| Formula | System | Functional | Remark | Result |
|---|---|---|---|---|
| Si0.5Ge0.5(100)-(2×1), with one H on each dimer atom | gain peak (mostly the antisymmetric C-H stretch of CH3 bonded to N; the higher in wavenumber of 2 such) in the infrared difference spectrum (after less before, reacting groups only, field normal to the surface, 20 cm-1 line width) of the step Si-H* + Hf(NMe2)4 → Si-Hf(NMe2)3* + HNMe2, 1.2 nm² cell | r²SCAN+rVV10 | not checked against measurements; this method's intensities are noisy on Si and Ge, and weak ones by twofold or more; one random arrangement of the alloy; the product may have lower forms | infrared intensity gained (per cell, as that of one line of the same height) 4.7 km/mol |
| a-In2O3 | In atom (bonded to 5 O; 3.60 Å from the defect) at interstitial H (charge +1; as a hydroxyl; nearest metals In at 2.6 Å, In at 2.8 Å, In at 2.9 Å, In at 3.2 Å and In at 3.3 Å) | HSE06 on r²SCAN geometries | such values missed their lab check, which had only other elements; a learned potential made the glass | quadrupole coupling C_Q of ¹¹⁵In 293 MHz |
| β-trisilicon tetranitride | point defect In_Si, defect charge of -1 | HSE06 (partly with r²SCAN force constants) + T-matrix | not checked against measurements; the defect's scattering is probably a little low; a weak resonance can come from the cell's size; this method makes the pure crystal's conductivity far too high | resonant phonon-scattering frequency 3.7 THz |
| first transition state in the aqueous cleavage of the Si-N bond of SiH-NH at a corner of the cage Si4(NH)6, whose other corners bear H (a cluster model of silicon nitride) by HF2⁻ | 3 further explicit waters, etchant at 1 mol/L, associative path; at this point: Si-F forms | ωB97M-V/SMD//B3LYP-D4 | - | Si-N Wiberg bond order (bond to the leaving group) 0.59; intrinsic atomic orbital charge on the central Si 1.47 e; intrinsic atomic orbital charge on the leaving N -0.98 e; Si-F Wiberg bond order (forming bond) 0.14 |
| bare Cu(111) | reaction RuCp2 → Ru(C5H5)* + C5H5* (RuCp2 = bis(cyclopentadienyl)ruthenium), 0.88 nm² cell, gas at 10 Pa | transition-state theory on rev-vdW-DF2//r²SCAN+rVV10 | this method missed its lab check on sticking probabilities; the saddle may be that of another motion; with estimated vibrations | log10 of the net rate per site in s⁻¹, ignoring competing reactions (150 °C) -24.0; log10 of the net rate per site in s⁻¹, ignoring competing reactions (250 °C) -19.4; log10 of the net rate per site in s⁻¹, ignoring competing reactions (350 °C) -16.2; log10 of the net rate per site in s⁻¹, ignoring competing reactions (450 °C) -13.8 |
| amorphous carbon-doped silicon oxide (SiCOH) with a methyl/Si molar ratio of two thirds (represented by Si27C18O45H54) | one HF molecule | transition-state theory on PBE0-D3(BJ) on r²SCAN+rVV10 geometries | not checked against measurements; the glass is a bond-switching model; uncertain by an order of magnitude or more; a real film may be far more permeable; in some cells what the saddle joins is unconfirmed, or a lower path may be missing, or the top is approximate, as no saddle converged, or the gas only turns or shifts at the saddle, or one of the path's saddles is unconfirmed, so the barrier may be too low | log10 of the permeability in mol/(m s Pa) (dilute gas, 200 °C, median over 5 cells) -12.1; log10 of the permeability in mol/(m s Pa) (dilute gas, 400 °C, median over 5 cells) -12.3 |
| sinoite (disilicon dinitride oxide) | C_N–H_i pair, charge -1, spin 1/2, about C1 symmetry, nucleus: H with 1 C at 1.76 Å and 1 Si at 1.80 Å, part of the defect and with the most spin | PBEsol on HSE06 geometries | this charge is never the stable one | isotropic ¹H hyperfine coupling a 533 MHz; axial ¹H hyperfine coupling b (A∥ = a + 2b) 11.6 MHz; net spin on the atom (in its Voronoi cell) 0.349 electrons |
| freestanding (010)-oriented ZrO2 thin film 8 cation layers thick, cut from the ferroelectric orthorhombic Pca2_1 phase | polar axis along c, in-plane lattice parameters relaxed, areas refer to the as-cut cell, clean surfaces | LDA on r²SCAN+rVV10 geometries | not checked against measurements | surface energy (mean of both faces) 1.93 J/m²; energy relative to the bulk monoclinic (P21/c) phase 443.6 meV per cation; energy of the crystal that it was cut from relative to the bulk monoclinic (P21/c) phase 40.1 meV per cation; magnitude of the difference between its faces' vacuum levels 0.00 eV |